Calculated properties

Task: estimate the HSE06 on r2SCAN geometries result for an O atom (bonded to 3 In and 1 Ga; 3.51 Å from the defect) at an O vacancy holding one H (charge +1; as H on metal; the missing O was bonded to 1 In, 1 Ga and 2 Zn; nearest metals Ga at 1.8 Å, Zn at 2.0 Å, In at 2.1 Å, Zn at 2.7 Å and Zn at 3.0 Å) in amorphous In-Ga-Zn-O (In:Ga:Zn = 5:1:6) (remark: such values missed their lab check; a learned potential made the glass).
Answer: oxygen-17 quadrupolar coupling C_Q -2.02 MHz

Q: What does LAK on r2SCAN geometries give for an O atom (bonded to 2 In and 2 Ga at 1.86 to 2.33 Å) in amorphous In-Ga-Zn-O (In:Ga:Zn = 4:1:1) (defect-free, quenched sample 1) (remark: such values missed their lab check; a learned potential made the glass)?
A: The oxygen-17 quadrupolar coupling C_Q is -2.23 MHz.

Task: estimate the DFT-r2SCAN result for an O atom (bonded to 1 In, 1 Ga and 1 Zn; 3.79 Å from the defect) at interstitial H (charge +1; as a hydroxyl; nearest metals In at 2.5 Å, Zn at 2.5 Å, Zn at 2.7 Å, Zn at 2.7 Å and In at 2.7 Å) in a-InGaZnO4 cooled at a rate of 270 × 10¹² K/s (remark: such values missed their lab check; a learned potential made the glass).
Answer: oxygen-17 quadrupolar coupling C_Q 5.75 MHz and asymmetry parameter of the nuclear quadrupole interaction 0.13

Q: What does DFT-r2SCAN give for an O atom (bonded to 2 In and 2 Zn at 1.98 to 2.18 Å) in a-InZnO (In:Zn = 5:1) (defect-free, quenched sample 1) (remark: such values missed their lab check; a learned potential made the glass; the sign means little, as η is near 1)?
A: The oxygen-17 quadrupolar coupling C_Q is 2.09 MHz and the asymmetry parameter of the nuclear quadrupole interaction is 1.

Q: What does DFT-r2SCAN give for an O atom (bonded to 2 In and 1 Ga at 1.86 to 2.07 Å) in a-InGaO (In:Ga = 1:1) (defect-free, quenched sample 2) (remark: such values missed their lab check; a learned potential made the glass)?
A: The oxygen-17 quadrupolar coupling C_Q is 5.44 MHz and the asymmetry parameter of the nuclear quadrupole interaction is 0.23.

Task: estimate the LAK on r2SCAN geometries result for an O atom (bonded to 2 In and 1 Ga; 2.62 Å from the defect) at an O vacancy holding two H (charge +2; as one H on metal and a hydroxyl; the missing O was bonded to 1 In, 1 Ga and 2 Zn; nearest metals Ga at 1.8 Å, Zn at 2.1 Å, In at 2.5 Å, Zn at 2.9 Å and Zn at 3.5 Å) in amorphous In-Ga-Zn oxide (In:Ga:Zn = 4:2:3) (remark: such values missed their lab check; a learned potential made the glass).
Answer: oxygen-17 quadrupolar coupling C_Q -3.90 MHz

Task: estimate the DFT-r2SCAN result for an O atom (bonded to 2 In, 1 Ga and 1 Zn at 1.89 to 2.64 Å) in amorphous In-Ga-Zn-O (In:Ga:Zn = 1:2:1) (defect-free, quenched sample 4) (remark: such values missed their lab check; a learned potential made the glass).
Answer: oxygen-17 quadrupolar coupling C_Q 5.05 MHz and asymmetry parameter of the nuclear quadrupole interaction 0.29

Task: estimate the DFT-r2SCAN result for an O atom (bonded to 3 In and 1 Zn; 2.65 Å from the defect) at interstitial H (charge -1; as a hydroxyl; nearest metals Zn at 2.6 Å, In at 2.7 Å, In at 2.8 Å, Zn at 2.9 Å and In at 3.1 Å) in a-InZnO (In:Zn = 2:1) (remark: such values missed their lab check; a learned potential made the glass; it may ionize in a larger cell; metals trap two of the electrons, and in HSE06 such forms are almost never as stable as charge +1).
Answer: oxygen-17 quadrupolar coupling C_Q 3.63 MHz and asymmetry parameter of the nuclear quadrupole interaction 0.66

Task: estimate the HSE06 on r2SCAN geometries result for an O atom (bonded to 1 In, 1 Ga and 1 Zn at 1.82 to 2.03 Å) in amorphous In-Ga-Zn oxide (In:Ga:Zn = 5:1:3) (defect-free, quenched sample 2) (remark: such values missed their lab check; a learned potential made the glass).
Answer: oxygen-17 quadrupolar coupling C_Q 5.70 MHz

Q: What does HSE06 on r2SCAN geometries give for an O atom (bonded to 1 In, 1 Ga and 2 Zn; 2.88 Å from the defect) at interstitial H (charge +1; as a hydroxyl; nearest metals Zn at 2.4 Å, Ga at 2.5 Å, In at 2.6 Å, In at 2.9 Å and Ga at 3.0 Å) in amorphous In-Ga-Zn oxide (In:Ga:Zn = 3:2:1) (remark: such values missed their lab check; a learned potential made the glass)?
A: The oxygen-17 quadrupolar coupling C_Q is -2.71 MHz.

Task: estimate the LAK on r2SCAN geometries result for an O atom (bonded to 3 In and 1 Zn; 2.99 Å from the defect) at an O vacancy (charge +2; the missing O was bonded to 2 In and 2 Zn; nearest metals Zn at 2.3 Å, In at 2.5 Å, In at 2.7 Å, Zn at 3.1 Å and Zn at 3.2 Å) in a-InZnO (In:Zn = 1:1) (remark: such values missed their lab check; a learned potential made the glass).
Answer: oxygen-17 quadrupolar coupling C_Q -2.08 MHz

Task: estimate the DFT-r2SCAN result for an O atom (bonded to 2 Ga and 1 Zn; 3.37 Å from the defect) at interstitial H (charge -1; as a hydroxyl; nearest metals Zn at 2.5 Å, In at 2.6 Å, Zn at 2.6 Å, Zn at 2.9 Å and Zn at 3.0 Å) in amorphous In-Ga-Zn-O (In:Ga:Zn = 1:1:2) (remark: such values missed their lab check; a learned potential made the glass; it may ionize in a larger cell; metals trap two of the electrons, and in HSE06 such forms are almost never as stable as charge +1; includes a lasting rearrangement of the glass).
Answer: oxygen-17 quadrupolar coupling C_Q 4.95 MHz and asymmetry parameter of the nuclear quadrupole interaction 0.49

Q: What does LAK on r2SCAN geometries give for an O atom (bonded to 2 In and 2 Zn at 1.95 to 2.34 Å) in amorphous In-Ga-Zn oxide (In:Ga:Zn = 2:1:1) (defect-free, quenched sample 4) (remark: such values missed their lab check; a learned potential made the glass)?
A: The oxygen-17 quadrupolar coupling C_Q is 1.20 MHz.

Q: What does r2SCAN with semicore states give for an O atom (bonded to 4 In at 2.13 to 2.29 Å) in a-In2O3 (defect-free, quenched sample 4) (remark: such values missed their lab check; a learned potential made the glass)?
A: The oxygen-17 quadrupolar coupling C_Q is -2.15 MHz.

Task: estimate the LAK on r2SCAN geometries result for an O atom (bonded to 2 In, 1 Ga and 1 Zn at 1.98 to 2.26 Å) in amorphous In-Ga-Zn-O (In:Ga:Zn = 3:1:2) (defect-free, quenched sample 6) (remark: such values missed their lab check; a learned potential made the glass; the sign means little, as η is near 1).
Answer: oxygen-17 quadrupolar coupling C_Q -0.99 MHz

Q: What does LAK on r2SCAN geometries give for an O atom (bonded to 2 Ga and 1 Zn at 1.85 to 1.98 Å) in amorphous In-Ga-Zn oxide (In:Ga:Zn = 1:3:2) (defect-free, quenched sample 3) (remark: such values missed their lab check; a learned potential made the glass)?
A: The oxygen-17 quadrupolar coupling C_Q is 4.66 MHz.

Task: estimate the DFT-r2SCAN result for an O atom (bonded to 1 In and 3 Zn; 2.88 Å from the defect) at interstitial H (charge -1; as H on metal; nearest metals Zn at 1.7 Å, Zn at 1.9 Å, Zn at 2.3 Å, Zn at 2.6 Å and Zn at 3.1 Å) in amorphous In-Zn oxide (In:Zn = 1:5) (remark: such values missed their lab check; a learned potential made the glass; usually not the lowest form at this charge).
Answer: oxygen-17 quadrupolar coupling C_Q -2.82 MHz and asymmetry parameter of the nuclear quadrupole interaction 0.80

Q: What does LAK on r2SCAN geometries give for an O atom (bonded to 2 In and 1 Zn; 3.67 Å from the defect) at interstitial H (charge -1; as a hydroxyl; nearest metals Zn at 2.3 Å, Zn at 2.4 Å, In at 2.5 Å, In at 2.7 Å and In at 3.3 Å) in amorphous In-Ga-Zn-O (In:Ga:Zn = 2:1:2) (remark: such values missed their lab check; a learned potential made the glass; metals trap two of the electrons, and in HSE06 such forms are almost never as stable as charge +1; includes a lasting rearrangement of the glass)?
A: The oxygen-17 quadrupolar coupling C_Q is 3.31 MHz.

Q: What does DFT-r2SCAN give for an O atom (bonded to 3 In and 1 Ga; 3.90 Å from the defect) at interstitial H (charge +1; as a hydroxyl; nearest metals Ga at 2.3 Å, In at 2.5 Å, In at 2.5 Å, Ga at 2.7 Å and Ga at 2.9 Å) in a-InGaO (In:Ga = 1:2) (remark: such values missed their lab check; a learned potential made the glass)?
A: The oxygen-17 quadrupolar coupling C_Q is -3.15 MHz and the asymmetry parameter of the nuclear quadrupole interaction is 0.74.

Task: estimate the LAK on r2SCAN geometries result for an O atom (bonded to 3 In and 1 Ga at 2.04 to 2.26 Å) in a-InGaO (In:Ga = 2:1) (defect-free, quenched sample 2) (remark: such values missed their lab check; a learned potential made the glass).
Answer: oxygen-17 quadrupolar coupling C_Q -1.54 MHz

Task: estimate the LAK on r2SCAN geometries result for an O atom (bonded to 1 In, 1 Ga and 1 Zn; 2.63 Å from the defect) at an O vacancy (charge 0; the missing O was bonded to 1 In and 2 Ga; nearest metals Ga at 1.6 Å, In at 1.7 Å, Ga at 2.4 Å, Zn at 2.6 Å and In at 3.4 Å) in amorphous In-Ga-Zn oxide (In:Ga:Zn = 3:1:1) (remark: such values missed their lab check; a learned potential made the glass; the sign means little, as η is near 1).
Answer: oxygen-17 quadrupolar coupling C_Q -3.37 MHz

Q: What does HSE06 on r2SCAN geometries give for an O atom (bonded to 4 Zn; 3.74 Å from the defect) at interstitial H (charge +1; as a hydroxyl; nearest metals Zn at 2.3 Å, Zn at 2.3 Å, Zn at 2.5 Å, Zn at 2.5 Å and In at 2.6 Å) in amorphous In-Zn oxide (In:Zn = 1:3) (remark: such values missed their lab check; a learned potential made the glass)?
A: The oxygen-17 quadrupolar coupling C_Q is 1.76 MHz.

Task: estimate the LAK on r2SCAN geometries result for an O atom (bonded to 4 Zn; to 1 In and 3 Zn without the defect; 3.54 Å from the defect) at an O vacancy (charge 0; the missing O was bonded to 4 Zn; nearest metals Zn at 1.5 Å, Zn at 1.8 Å, Zn at 1.9 Å, Zn at 3.2 Å and Zn at 3.3 Å) in amorphous In-Ga-Zn-O (In:Ga:Zn = 1:1:4) (remark: such values missed their lab check; a learned potential made the glass).
Answer: oxygen-17 quadrupolar coupling C_Q -1.54 MHz

Q: What does LAK on r2SCAN geometries give for an O atom (bonded to 1 In, 2 Ga and 1 Zn; 3.88 Å from the defect) at interstitial H (charge -1; as H on metal; nearest metals In at 1.8 Å, In at 1.9 Å, Ga at 2.7 Å, Ga at 3.2 Å and In at 3.4 Å) in amorphous In-Ga-Zn-O (In:Ga:Zn = 2:2:1) (remark: such values missed their lab check; a learned potential made the glass; usually not the lowest form at this charge)?
A: The oxygen-17 quadrupolar coupling C_Q is -3.19 MHz.